DFT results

Q: What does rev-vdW-DF2 give for an ordered monolayer of the carboxylic acid C12H24O2 (R-COOH → RCOO* + ½ H2, R = undecyl) on pristine (100) facet of Cu (4.51 molecules per nm², 2 per cell) (remark: this kind of calculation missed its lab check)?
A: The coating thickness t (highest atom of the surface before coating to highest atom of the monolayer, H ignored) is 14.2 angstrom.